Computed values

When La2IrAgC [P4/mmm, No. 123] is calculated with r²SCAN, the ħω_p (intraband, unscreened) is 4.00 eV, the smallest principal value of unscreened ħω_p is 3.72 eV, the lowest plasmon excitation energy is 8.15 eV, the quasi-static Q_LSPR (−ε1/ε2) at 633 nm is 0.37, the fraction of incident sunlight absorbed by an opaque specimen is 48 % and the light transmittance τv of a 10 nm layer is 34 %.
When Mn3Ge [Pm-3n, No. 223] is calculated with r²SCAN, the average Bader volume of Mn is 12.6 Å³ and the average Bader volume of Ge is 18.3 Å³.
When KBa3US6 [R-3c, No. 167] is calculated with r2SCAN+rVV10, the first-neighbor distance r(U–S) is 2.63 Å, the first-neighbor distance r(K–S) is 3.13 Å and the first-neighbor distance r(Ba–S) is 3.23 Å.
When BaAgAuIn [R3m] is calculated with r²SCAN, the Ba 5d projected DOS at the Fermi level (states/eV per Ba atom) is 0.59, the Ag 4d projected DOS at the Fermi level (states/eV per Ag atom) is 0.063, the Au 5d projected DOS at the Fermi level (states/eV per Au atom) is 0.097, the In 5s projected DOS at the Fermi level (states/eV per In atom) is 0.048 and the In 5p projected DOS at the Fermi level (states/eV per In atom) is 0.99.
We ran HSE06 on C15H11NO2S [P-1, No. 2] and found that its calculated lowest direct bandgap is 3.47 eV and its calculated band gap with SOC is 3.38 eV.
We ran r²SCAN on Sc4InC2Sb [P-6m2, No. 187] and found that its shear modulus μ is 63.1 GPa, its E-modulus is 156 GPa, its negative ratio of transverse to axial strain is 0.23, its density is 5.00 g/cm^3, its bulk modulus of elasticity is 97.8 GPa and its universal anisotropy index A^U is 0.09.
When Mg2MoPt9 [P4/mmm, No. 123] is calculated with r²SCAN, the formation energy per atom is -0.54 eV/atom.
As measured, MgFe2(PO4)2(OH)2·8H2O (P-1) has a density of 2.38 g/cm³ (ushkovite, single crystal, measured specific gravity). We ran r2SCAN+U on MgFe2(PO4)2(OH)2·8H2O [P-1] and found that its convex hull distance ΔE_hull is 0.0 meV/atom and its density is 2.39 g/cm^3.
We ran r2SCAN+U on Mn23FeO32 [P-1, No. 2] and found that its spontaneous magnetization is 0.35 T.
We ran r²SCAN on NiPd3 [I4/mmm, No. 139] and found that its magnetic moment at the Ni site is 1.11 μB.
When Y6Pd2Ag [Immm, No. 71] is calculated with r²SCAN, the product of resistivity and electron mean free path along the least favourable axis is 52.1 ×10⁻¹⁶ Ω m².
We ran HSE06 on NiPtRhO6 [P-31c, No. 163] and found that its size of the largest magnetic moment inside any nickel atomic sphere is 1.65 μB, its size of the largest magnetic moment inside any rhodium atomic sphere is 0.74 μB, its size of the largest magnetic moment inside any oxygen atomic sphere is 0.25 μB and its size of the largest magnetic moment inside any platinum atomic sphere is 0.19 μB.
When SrSc2(SeO3)4 [P-1, No. 2] is calculated with r²SCAN, the r2SCAN Eg w/o SOC is 4.53 eV.
We ran r²SCAN on SrCuPaS4 [P21/m] and found that its effective hole mass parallel to b is 0.29 m₀, its hole eff. mass (6° from a) is 1.5 m₀ and its hole effective mass mh* at 6° from the (001) normal is 14 m₀.
When Rb2MnSe2S [P-1, No. 2] is calculated with r²SCAN (remark: With all its spins parallel, the crystal lies 31 meV per spin above this order in r2SCAN+rVV10, which is far less than in the model. So its spins don't follow the model, and none of these values can be relied on), the average spin moment ms per Mn site including the moments it induces is 2.63 μB.
When SrPdSb2 [Cmcm, No. 63] is calculated with r2SCAN+rVV10, the stiffness coefficient c11 is 76.1 GPa, the stiffness coefficient c12 is 53.9 GPa, the stiffness coefficient c13 is 41.2 GPa, the stiffness coefficient c22 is 108 GPa, the stiffness coefficient c23 is 60.1 GPa and the stiffness coefficient c33 is 109 GPa.
We ran r2SCAN shifted to the HSE06 gap with spin–orbit coupling on Cs4PoSe [P4/mmm, No. 123] and found that its n(0) is 1.97, its electronic contribution to the dielectric constant is 3.87, its refractive index at 589 nm is 2.18, its birefringence Δn at long wavelengths is 0.015, its optical birefringence at 589 nm is 0.057 and its optical absorption edge at 1 μm⁻¹ (direct transitions only) is 2.24 eV.
When C36H34N4O4 [P-1, No. 2] is calculated with r2SCAN+rVV10, the number of electrons in occupied 2p states per C atom is 2.7, the centroid of the occupied C 2p PDOS (E_VBM = 0) is -5.98 eV, the number of electrons in occupied 1s states per H atom is 0.6, the centroid of the occupied H 1s PDOS (E_VBM = 0) is -6.86 eV, the number of electrons in occupied 2p states per O atom is 4.3 and the centroid of the occupied O 2p PDOS (E_VBM = 0) is -5.60 eV.
We ran r²SCAN on Sr3Pd4Sn4 [Immm, No. 71] and found that its Sr 4d projected DOS at the Fermi level (states/eV per Sr atom) is 0.36, its Pd 4d projected DOS at the Fermi level (states/eV per Pd atom) is 0.24, its Sn 5s projected DOS at the Fermi level (states/eV per Sn atom) is 0.033 and its Sn 5p projected DOS at the Fermi level (states/eV per Sn atom) is 0.61.
When Tl2Ni(CN)4 [P21/c] is calculated with r2SCAN shifted to the HSE06 gap, the optical absorption edge at 1 μm⁻¹ (direct transitions only) is 3.58 eV, the calculated absorption onset relative to the band gap is 0.25 eV, the optical absorption edge at 10 μm⁻¹ (direct transitions only) is 3.59 eV, the coefficient of direct absorption for 589 nm light is 0.00 per μm and the photovoltaic efficiency limit of a 0.5 μm film from direct optical transitions is 0.9 %.
When As2Te2S [P-1, No. 2] is calculated with r2SCAN+rVV10, the volume per atom is 29.5 Å^3/atom.
We ran r²SCAN on Sc2BiP [R-3m, No. 166] and found that its number of electrons in occupied 3d states per Sc atom is 1.8, its band center ε_3d − EF of occupied Sc states is -2.42 eV, its number of electrons in occupied 6s states per Bi atom is 1.7, its band center ε_6s − EF of occupied Bi states is -10.87 eV, its number of electrons in occupied 6p states per Bi atom is 3.9 and its band center ε_6p − EF of occupied Bi states is -2.35 eV.
We ran r2SCAN with spin–orbit coupling on Nb2NiOsSn2 [I-42d, No. 122] and found that its r2SCAN band gap with spin-orbit coupling is 0.36 eV.
When EuOsIrSi2 [I-4m2, No. 119] is calculated with r²SCAN, the first-neighbor distance r(Ir–Si) is 2.39 Å, the first-neighbor distance r(Os–Si) is 2.39 Å and the first-neighbor distance r(Eu–Si) is 3.22 Å.
We ran r2SCAN+rVV10 shifted to the HSE06 gap on Cs2AgLuBr6 [Fm-3m, No. 225] and found that its n(0) is 1.86, its electronic contribution to the dielectric constant is 3.47, its refractive index at 589 nm is 1.91, its Abbe value is 29, its optical absorption edge at 1 μm⁻¹ (direct transitions only) is 4.83 eV and its calculated absorption onset relative to the band gap is 0.46 eV.
We ran r²SCAN on CaIr2P [I4_1/amd, No. 141] and found that its ħω_p (intraband, unscreened) is 1.67 eV, its smallest principal value of unscreened ħω_p is 1.60 eV, its lowest plasmon excitation energy is 18.26 eV, its fraction of incident sunlight absorbed by an opaque specimen is 46 %, its light transmittance τv of a 10 nm layer is 20 % and its width of the hyperbolic frequency range is 0.00 eV.
When Y2Mn17C3 [R3, No. 146] is calculated with r²SCAN, the average Bader volume of Y is 14.8 Å³, the average Bader volume of Mn is 14.0 Å³ and the average Bader volume of C is 12.2 Å³.
We ran r²SCAN on Y2Mg2Co [C2/c] and found that its number of electrons in occupied 4d states per Y atom is 2.3, its band center ε_4d − EF of occupied Y states is -1.41 eV, its number of electrons in occupied 3d states per Co atom is 8.0 and its band center ε_3d − EF of occupied Co states is -1.82 eV.
When Li3NpHf2S6 [C2/m, No. 12] is calculated with r²SCAN, the magnetization M is 0.00 μB per atom.
When Sn3Se2S [Immm, No. 71] is calculated with HSE06, the calculated band gap with SOC is 0.18 eV.
When Rb2KWF6 [Fm-3m, No. 225] is calculated with HSE06, the calculated lowest direct bandgap is 2.70 eV.
We ran r²SCAN on Pd12CuB4 [Im-3, No. 204] and found that its asymmetry parameter of the electric field gradient at B is 0.00, its magnitude of the B quadrupole coupling constant is 0.110 MHz and its highest-frequency B NQR line is 0.055 MHz.